DFT results

harmonic transition-state theory on r2SCAN+rVV10//rev-vdW-DF2 predicts that the reaction CH3CH2C(O)CCCHCHCH* + O* → CH3CH2C(O)CCCHCHC* + OH* on Mo(321) (remark: the same calculation in rev-vdW-DF2 missed its lab check on barriers) has a log10 of the forward rate constant in s⁻¹ (200 °C, per site at unit coverages) of -1.8, a log10 of the forward rate constant in s⁻¹ (300 °C, per site at unit coverages) of 0.9, a log10 of the forward rate constant in s⁻¹ (400 °C, per site at unit coverages) of 2.7 and a log10 of the backward rate constant in s⁻¹ (300 °C, per site at unit coverages) of 2.8.
harmonic transition-state theory on r2SCAN+rVV10//rev-vdW-DF2 gives the surface dissociation step CHCCHC(ad) → 2 CHC(ad) on ruthenium(10-11) (remark: the same calculation in rev-vdW-DF2 missed its lab check on barriers) a log10 of the forward rate constant in s⁻¹ (200 °C) of 4.5, a log10 of the forward rate constant in s⁻¹ (300 °C) of 6.1, a log10 of the forward rate constant in s⁻¹ (400 °C) of 7.3 and a log10 of the backward rate constant in s⁻¹ (300 °C, per site at unit coverages) of 1.4.
harmonic transition-state theory on RPBE//rev-vdW-DF2 predicts that the surface reaction CH2CH(CH2)O_ads → CH2CHCH2_ads + O_ads on single-crystal Ir(211) has a log10 of the forward rate constant in s⁻¹ (200 °C) of 5.2, a log10 of the forward rate constant in s⁻¹ (300 °C) of 6.6, a log10 of the forward rate constant in s⁻¹ (400 °C) of 7.7 and a log10 of the backward rate constant in s⁻¹ (300 °C, per site at unit coverages) of -8.4.
harmonic transition-state theory on r2SCAN+rVV10//rev-vdW-DF2 gives the conversion of surface-bound Me-amd and CH3CH2OH into surface-bound HMe-amd and CH3CH2O on rhodium (111) (HMe-amd: N,N'-dimethylacetamidine, Me-amd: N,N'-dimethylacetamidinate) (remark: the same calculation in rev-vdW-DF2 missed its lab check on barriers; the slab's lower magnetic state isn't used) a log10 of the forward rate constant in s⁻¹ (200 °C, per site at unit coverages) of 9.7, a log10 of the forward rate constant in s⁻¹ (300 °C, per site at unit coverages) of 9.8, a log10 of the forward rate constant in s⁻¹ (400 °C, per site at unit coverages) of 9.9 and a log10 of the backward rate constant in s⁻¹ (300 °C, per site at unit coverages) of 9.9.
harmonic transition-state theory on RPBE//rev-vdW-DF2 gives the reaction SiI* + H* → HI* + Si* on Si-terminated tetragonal MoSi2(112) precovered with 7.3 Si per nm² (1.24 nm² cell) (remark: the surface itself rearranges; the layer rearranges into a lower form than its reference; an adsorbed state may be short-lived; the search may have missed a lower arrangement of the layer; only an estimate, as no saddle converged) a log10 of the forward rate constant in s⁻¹ (200 °C, per site at unit coverages) of -15.2, a log10 of the forward rate constant in s⁻¹ (300 °C, per site at unit coverages) of -10.5 and a log10 of the forward rate constant in s⁻¹ (400 °C, per site at unit coverages) of -7.1.